First-principles data

crystal	symmetry	case	functional	result
InSbSe2Te	R3m	-	r2SCAN+D3(BJ)	elastic stiffness coefficient c33 37.75 GPa; elastic stiffness coefficient c44 10.79 GPa; νH 0.299
Zn2SSe	P-4m2	-	PBEsol	elastic stiffness coefficient c33 103.4 GPa; elastic stiffness coefficient c44 36.55 GPa; νH 0.349; polycrystalline longitudinal sound velocity 4.866 km s⁻¹; transverse sound velocity vt of the polycrystalline aggregate 2.341 km s⁻¹; θD from the mean sound velocity 285.2 K
2H-WTe2	P63/mmc	-	rev-vdW-DF2	elastic stiffness coefficient c33 47.71 GPa; elastic stiffness coefficient c44 20.68 GPa; νH 0.183
CdHgZnTe3	P3m1	-	PBEsol	elastic stiffness coefficient c33 78.28 GPa; elastic stiffness coefficient c44 14.59 GPa; νH 0.334; polycrystalline longitudinal sound velocity 3.171 km s⁻¹; transverse sound velocity vt of the polycrystalline aggregate 1.582 km s⁻¹; θD from the mean sound velocity 166.5 K
Sc2GaN3	P-3m1	-	PBE	elastic stiffness coefficient c33 408.3 GPa; elastic stiffness coefficient c44 85.89 GPa; νH 0.279; polycrystalline longitudinal sound velocity 8.141 km s⁻¹; transverse sound velocity vt of the polycrystalline aggregate 4.510 km s⁻¹; θD from the mean sound velocity 673.7 K
HgZnS2	R3m	-	PBE	elastic stiffness coefficient c33 110.7 GPa; elastic stiffness coefficient c44 19.91 GPa; νH 0.335; polycrystalline longitudinal sound velocity 3.855 km s⁻¹; transverse sound velocity vt of the polycrystalline aggregate 1.920 km s⁻¹; θD from the mean sound velocity 224.3 K
Li2PtH4	I4/mmm	-	PBEsol	elastic stiffness coefficient c33 69.52 GPa; elastic stiffness coefficient c44 8.03 GPa; νH 0.304; polycrystalline longitudinal sound velocity 3.224 km s⁻¹; transverse sound velocity vt of the polycrystalline aggregate 1.712 km s⁻¹; θD from the mean sound velocity 272.7 K
Zn4InAlO7	P63/mmc	-	PBE	elastic stiffness coefficient c33 247.8 GPa; elastic stiffness coefficient c44 45.65 GPa
GaAl2As2P	P3m1	-	LDA	elastic stiffness coefficient c33 157.1 GPa; elastic stiffness coefficient c44 40.57 GPa; νH 0.256; hardness (Vickers, empirical estimate) 6.944 GPa; polycrystalline longitudinal sound velocity 5.977 km s⁻¹; transverse sound velocity vt of the polycrystalline aggregate 3.424 km s⁻¹
Ba8Sb4OH2	I4/mmm	-	PBEsol	elastic stiffness coefficient c33 71.92 GPa; elastic stiffness coefficient c44 16.43 GPa; νH 0.251; polycrystalline longitudinal sound velocity 3.464 km s⁻¹; transverse sound velocity vt of the polycrystalline aggregate 1.998 km s⁻¹; θD from the mean sound velocity 206.2 K
Ga2AlN3	P63mc	-	PBEsol	elastic stiffness coefficient c33 380.6 GPa; elastic stiffness coefficient c44 95.08 GPa
WS2 (tungsten disulphide)	P63/mmc	at the lattice parameters of WSe2	LDA	elastic stiffness coefficient c33 1.39 GPa; elastic stiffness coefficient c44 11.00 GPa; νH 0.144